DFT results

crystal & case & theory & remark & ion-clamped dielectric constant in the a direction & electronic dielectric constant ε_∞ along b & optical permittivity ε_∞ along c \\
\hline
rutile-type TiO2 with 2 substitutional La on the Ti sublattice and 1 vacancy on the O sublattice per 8-formula-unit cell & lowest-energy arrangement considered, (101) film with in-plane lattice parameters fixed to those of SnO2, SG P1, axes as in ideal rutile & PBEsol on r2SCAN+rVV10 geometries & this method missed its lab check; the rutile cell is probably only metastable; the rutile cell is partly reconstructed; for one orientation of the dopants & 5.14 & 5.03 & 5.49 \\
anatase TiO2:Sc,H (1 Sc replacing Ti, 1 interstitial H, 16-formula-unit cell) & most favorable arrangement found, cell and ions relaxed, space group Pm, axes referred to ideal anatase, a ≤ b & PBEsol on r2SCAN+rVV10 geometries & this method missed its lab check & 6.66 & 6.46 & 6.03 \\
anatase TiO2 with 1 B for Ti and 1 interstitial H in 8 formula units & lowest arrangement found, stress-free, space group P1, the ideal anatase cell's axes a ≤ b & PBEsol on r2SCAN+rVV10 geometries & this method missed its lab check & 6.01 & 6.30 & 5.52 \\
LaAlO3 crystallized in a perovskite lattice & (110) film at -2% biaxial strain, space group Imma, pseudocubic axes a ≤ b & GGA-PBEsol & the same calculation in PBEsol on the r2SCAN+rVV10 structure missed its lab check & 4.81 & 4.81 & 4.72 \\
(La, Al) co-substituted perovskite SrTiO3 (1 La on Sr sites and 1 Al on Ti sites per 4 formula units) & energetically most favorable arrangement found, (001) epilayer at +3% biaxial strain, P1 space group, pseudocubic frame with a ≤ b & DFT-LDA & the same calculation in PBEsol on the r2SCAN+rVV10 structure missed its lab check; for one orientation of the dopants & 5.52 & 5.56 & 5.67 \\
anatase TiO2 with 2 W for Ti and 1 Ti vacancy in 8 formula units & lowest arrangement found, stress-free, space group P2, the ideal anatase cell's axes a ≤ b & GGA-PBEsol & the same calculation in PBEsol on the r2SCAN+rVV10 structure missed its lab check & 6.09 & 6.09 & 5.57 \\
RP-phase Ca3Hf2O7 & Cmc21, zero stress, ideal RP cell axes, a ≤ b & PBEsol on r2SCAN+rVV10 geometries & this method missed its lab check & 4.22 & 4.22 & 4.14 \\
RP-phase Sr3Hf2O7 & (001) film coherently strained by -2% in plane, C2/c, undistorted RP cell frame with a ≤ b & DFT-LDA & the same calculation in PBEsol on the r2SCAN+rVV10 structure missed its lab check & 4.25 & 4.25 & 4.29 \\